{"compound": "amorphous InGaZnO4", "system": "O atom (bonded to 1 Ga and 3 Zn; 3.41 Å from the defect) at interstitial H (charge -1; as a hydroxyl; nearest metals Zn at 2.3 Å, Ga at 2.4 Å, Zn at 2.6 Å, Ga at 2.7 Å and Zn at 2.7 Å)", "method": "LAK on r2SCAN geometries", "remark": "such values missed their lab check; a learned potential made the glass; the structure isn't a minimum in HSE06; it may ionize in a larger cell; metals trap two of the electrons, and in HSE06 such forms are almost never as stable as charge +1; includes a lasting rearrangement of the glass", "¹⁷O quadrupole coupling C_Q (eQV_zz/h) [MHz]": 2.67}
{"compound": "a-InGaO (In:Ga = 1:1)", "system": "O atom (bonded to 1 In and 2 Ga; 2.96 Å from the defect) at interstitial H (charge -1; as H on metal; nearest metals In at 1.8 Å, Ga at 2.7 Å, In at 2.8 Å, Ga at 2.9 Å and Ga at 3.1 Å)", "method": "DFT (r2SCAN)", "remark": "such values missed their lab check; a learned potential made the glass; usually not the lowest form at this charge", "¹⁷O quadrupole coupling C_Q (eQV_zz/h) [MHz]": 4.65, "electric-field-gradient (EFG) asymmetry η": 0.76}
{"compound": "amorphous In-Ga-Zn oxide (In:Ga:Zn = 1:3:6)", "system": "O atom (bonded to 1 In and 3 Zn; to 2 In and 2 Zn without the defect; 3.64 Å from the defect) at interstitial H (charge -1; as a hydroxyl; nearest metals Zn at 2.4 Å, Zn at 2.5 Å, Zn at 2.6 Å, Ga at 2.6 Å and Zn at 3.0 Å)", "method": "DFT (r2SCAN)", "remark": "such values missed their lab check; a learned potential made the glass; metals trap two of the electrons, and in HSE06 such forms are almost never as stable as charge +1; includes a lasting rearrangement of the glass", "¹⁷O quadrupole coupling C_Q (eQV_zz/h) [MHz]": 2.51, "electric-field-gradient (EFG) asymmetry η": 0.64}
{"compound": "amorphous In-Ga-Zn-O (In:Ga:Zn = 4:2:3)", "system": "O atom (bonded to 4 Zn; 3.41 Å from the defect) at an O vacancy (charge +2; the missing O was bonded to 1 In, 2 Ga and 1 Zn; nearest metals In at 2.2 Å, Ga at 2.2 Å, Ga at 2.4 Å, Zn at 3.1 Å and Ga at 3.2 Å)", "method": "HSE06 on r2SCAN geometries", "remark": "such values missed their lab check; a learned potential made the glass; the structure isn't a minimum in HSE06", "¹⁷O quadrupole coupling C_Q (eQV_zz/h) [MHz]": -2.24}